Compound	Method	Remark	Reaction energy to form it from the gases CH<sub>4</sub>, H<sub>2</sub>O and H<sub>2</sub> [eV]
CCHCHCHCHO on the (111) surface of nickel	RPBE//rev-vdW-DF2	the same calculation in rev-vdW-DF2 missed its lab check	7.81